{"formula": "Ni5Ga2Sb", "sg": "I4/mmm", "case": "(100) surface, 9.3 Å film", "xc": "DFT (LDA)", "remark": "doubtful: the average over energy may be far from the value at the Fermi level itself, and can even change the other way", "D(E) averaged from about 0.2 eV below to about 0.2 eV above EF [states/eV per atom]": 0.642}